DFT results

orthorhombic WTe2, iodine at the tellurium position (site 1 of 4), doped with 12.5% iodine by PBE+D3(BJ) → cell length a 3.485 Å, b lattice parameter 6.263 Å, cell parameter along the c axis 13.96 Å, average nearest-neighbor distance at the 3-coordinate dopant site 2.850 Å
cubic Co3Tc (No. 221) by WC → net magnetization 0.31 μB per atom
rock-salt NiO by DFT-PBE (remark: doubtful) → net magnetization 0.77 μB per atom
tetragonal RuFe2Ni (110) surface (No. 123), 6.3 Å thick by DFT-PBE → surface energy σ 2.09 J m⁻²
In2PSb (R3m), neutral Sb vacancy, 28-atom cell, from the pure elements by WC (remark: doubtful: it includes the strain energy of another functional's geometry) → ΔE_f 1.30 eV
rhombohedral Bi2RuFeO6 (No. 146), neutral lithium interstitial, 30-atom supercell, elemental reference states by DFT (r2SCAN) (remark: not the ground state; doubtful: it includes the strain energy of another functional's geometry) → ΔE_f -0.82 eV
Hf4NbC3N2 (Imm2), (010) surface, 9.0 Å film by DFT-PBEsol → surface energy σ 1.79 J m⁻²
cubic Laves phase ZrMo2 by DFT-PBEsol → N(E) within ~0.4 eV of E_F 0.631 states/eV per atom